Simulation summary

Q: What does MACE-MPA-0+D3(BJ) (machine-learned potential) give for monoclinic Al3Ga2P5 in Cm, monoclinic (uniaxial [100] strain of +0.75%)?
A: The E_strained − E_unstrained is 0.488 meV atom⁻¹ and the longitudinal stress in uniaxial tension (+) or compression (−) is 1.030 GPa.

Task: estimate the SCAN+rVV10 result for monoclinic Tl3AgNa2S6 in C2/m, monoclinic ((001) in-plane biaxial strain of +2.25%, no out-of-plane cell relaxation).
Answer: E_strained − E_unstrained 8.289 meV atom⁻¹ and average in-plane stress (tensile positive) 2.660 GPa

Q: What does LDA give for fcc Ar in Fm-3m (-0.8% biaxial strain in the (111) plane)?
A: The E_strained − E_unstrained is 0.192 meV atom⁻¹ and the average in-plane stress (tensile positive) is -0.132 GPa.

Task: estimate the PBEsol result for L12 Pd3Sn in Pm-3m (+1.5% biaxial strain in the (111) plane).
Answer: E_strained − E_unstrained 6.350 meV atom⁻¹ and average in-plane stress (tensile positive) 4.178 GPa

Q: What does MEAM (force field) give for monoclinic Cu7Pd3 in C2/m, monoclinic (uniaxial [001] strain of -2.4%)?
A: The E_strained − E_unstrained is 3.680 meV atom⁻¹ and the longitudinal stress in uniaxial tension (+) or compression (−) is -4.288 GPa.

Task: estimate the CHGNet 0.3.0 (machine-learned potential) result for rhombohedral Ga5As2Sb3 in R3m, rhombohedral (+0.75% equibiaxial strain in (0001)).
Answer: E_strained − E_unstrained 0.428 meV atom⁻¹ and average in-plane stress (tensile positive) 0.341 GPa

Task: estimate the SevenNet-l3i5 (machine-learned potential) result for monoclinic zirconium titanate in P2/c, monoclinic (-3% equibiaxial strain in (010)).
Answer: E_strained − E_unstrained 24.33 meV atom⁻¹ and average in-plane stress (tensile positive) -11.83 GPa

Q: What does PBEsol give for rhombohedral ZnMgSSe in R3m, rhombohedral (+1% equibiaxial strain in (10-10))?
A: The E_strained − E_unstrained is 1.223 meV atom⁻¹ and the average in-plane stress (tensile positive) is 0.945 GPa.

Q: What does MACE-MPA-0 (machine-learned potential) give for cubic CoRb2F6 in Fm-3m, cubic (uniaxial [001] strain of -3.6%)?
A: The E_strained − E_unstrained is 2.237 meV atom⁻¹ and the longitudinal stress in uniaxial tension (+) or compression (−) is -0.942 GPa.

Q: What does PBEsol give for tetragonal Al3Pd4La2Si in P-4m2, tetragonal (+0.8% equibiaxial strain in (100))?
A: The E_strained − E_unstrained is 1.155 meV atom⁻¹ and the average in-plane stress (tensile positive) is 1.336 GPa.

Q: What does SCAN give for tetragonal tantalum phosphide in I4_1md, tetragonal (+1.5% equibiaxial strain in (100))?
A: The E_strained − E_unstrained is 7.014 meV atom⁻¹ and the average in-plane stress (tensile positive) is 5.097 GPa.

Task: estimate the PET-OMat-S+D3(BJ) (machine-learned potential) result for monoclinic sodium octafluorotantalate in C2/c, monoclinic (+1% equibiaxial strain in (100)).
Answer: E_strained − E_unstrained 0.544 meV atom⁻¹ and average in-plane stress (tensile positive) 0.694 GPa

Q: What does r2SCAN+rVV10 give for trigonal PtTiS2Se2 in P-3m1, trigonal ((11-20) in-plane biaxial strain of -2.25%, no out-of-plane cell relaxation)?
A: The E_strained − E_unstrained is 7.079 meV atom⁻¹ and the average in-plane stress (tensile positive) is -2.545 GPa.

Q: What does r2SCAN+D3(BJ) give for monoclinic Hf2S3Te in C2/m, monoclinic (uniaxial [010] strain of +2%)?
A: The E_strained − E_unstrained is 3.454 meV atom⁻¹ and the longitudinal stress in uniaxial tension (+) or compression (−) is 2.347 GPa.

Task: estimate the r2SCAN result for CoB in Pnma (+4.5% shear strain between [100] and [010]).
Answer: E_strained − E_unstrained 8.441 meV atom⁻¹ and shear stress 7.969 GPa

Q: What does PET-OMAD-S (machine-learned potential) give for monoclinic PdV5 in C2/m, monoclinic (-0.75% equibiaxial strain in (001))?
A: The E_strained − E_unstrained is 1.033 meV atom⁻¹ and the average in-plane stress (tensile positive) is -1.747 GPa.

Task: estimate the PBEsol result for layered perovskite strontium pyroniobate in Cmc2_1, orthorhombic (uniaxial [100] strain of -1%).
Answer: E_strained − E_unstrained 1.041 meV atom⁻¹ and longitudinal stress in uniaxial tension (+) or compression (−) -2.305 GPa

Q: What does LDA give for zinc-blende InSb in F-43m (-0.8% biaxial strain in the (110) plane)?
A: The E_strained − E_unstrained is 1.191 meV atom⁻¹ and the average in-plane stress (tensile positive) is -0.690 GPa.

Q: What does PET-OMat-S (machine-learned potential) give for Zr3TiSe8 in Cmmm (+3% uniaxial strain along [010], other dimensions held)?
A: The E_strained − E_unstrained is 9.359 meV atom⁻¹ and the longitudinal stress in uniaxial tension (+) or compression (−) is 3.642 GPa.

Task: estimate the MACE-MPA-0 (machine-learned potential) result for trigonal Ti2WTa3C6 in P-3m1, trigonal (uniaxial [11-20] strain of +0.5%).
Answer: E_strained − E_unstrained 0.365 meV atom⁻¹ and longitudinal stress in uniaxial tension (+) or compression (−) 2.191 GPa

Q: What does CHGNet 0.3.0 (machine-learned potential) give for trigonal In3Ni2 in P-3m1, trigonal (uniaxial [0001] strain of -2.4%)?
A: The E_strained − E_unstrained is 3.244 meV atom⁻¹ and the longitudinal stress in uniaxial tension (+) or compression (−) is -2.389 GPa.

Task: estimate the EAM (force field) result for cubic PtCo7 in Fm-3m, cubic (+3% equibiaxial strain in (001)).
Answer: E_strained − E_unstrained 6.323 meV atom⁻¹ and average in-plane stress (tensile positive) 2.563 GPa

Q: What does PET-OMat-S (machine-learned potential) give for tetragonal Al3Ni2Ru4Ti2Si in I4mm, tetragonal (-3% equibiaxial strain in (001))?
A: The E_strained − E_unstrained is 30.09 meV atom⁻¹ and the average in-plane stress (tensile positive) is -11.99 GPa.

Task: estimate the r2SCAN result for Ga3NAs2 in I-4m2 (+0.8% biaxial strain in the (001) plane).
Answer: E_strained − E_unstrained 1.161 meV atom⁻¹ and average in-plane stress (tensile positive) 1.248 GPa

Q: What does CHGNet 0.3.0+D3(BJ) (machine-learned potential) give for In2Ga5PSb6 in R3m (+2.4% uniaxial strain along [0001]) (remark: doubtful: it relaxed to a cell whose proportions differ from the given one's by over 8%)?
A: The E_strained − E_unstrained is 1.743 meV atom⁻¹ and the longitudinal stress in uniaxial tension (+) or compression (−) is 0.767 GPa.

Task: estimate the rev-vdW-DF2 result for rhombohedral PtTi3S8 in R-3m, rhombohedral (+4.5% equibiaxial strain in (0001)).
Answer: E_strained − E_unstrained 29.66 meV atom⁻¹ and average in-plane stress (tensile positive) 5.346 GPa

Task: estimate the PET-OMAD-S (machine-learned potential) result for tetragonal Ga4CuIr3La2 in P-4m2, tetragonal (-2% equibiaxial strain in (110)).
Answer: E_strained − E_unstrained -0.009 meV atom⁻¹ and average in-plane stress (tensile positive) -0.073 GPa

Q: What does r2SCAN give for rhombohedral Al4GaN2P3 in R3m, rhombohedral (+1.6% equibiaxial strain in (10-10))?
A: The E_strained − E_unstrained is 5.616 meV atom⁻¹ and the average in-plane stress (tensile positive) is 3.484 GPa.

Task: estimate the EAM (force field) result for monoclinic NiCu5Co4 in P2/m, monoclinic (uniaxial [100] strain of +1.6%).
Answer: E_strained − E_unstrained 1.430 meV atom⁻¹ and longitudinal stress in uniaxial tension (+) or compression (−) 2.416 GPa

Q: What does MACE-MPA-0 (machine-learned potential) give for hexagonal CoRuMo in P6_3/mmc, hexagonal (uniaxial [1-100] strain of +2.25%)?
A: The E_strained − E_unstrained is 6.610 meV atom⁻¹ and the longitudinal stress in uniaxial tension (+) or compression (−) is 6.838 GPa.

Q: What does r2SCAN-L give for rhombohedral Ga2In2AsSb3 in R-3m, rhombohedral (uniaxial [0001] strain of -1.5%)?
A: The E_strained − E_unstrained is 1.435 meV atom⁻¹ and the longitudinal stress in uniaxial tension (+) or compression (−) is -0.601 GPa.

Task: estimate the PET-OMAD-S (machine-learned potential) result for MgCd5ZnTe7 in R3m (-1% uniaxial strain along [11-20]).
Answer: E_strained − E_unstrained 0.436 meV atom⁻¹ and longitudinal stress in uniaxial tension (+) or compression (−) -0.411 GPa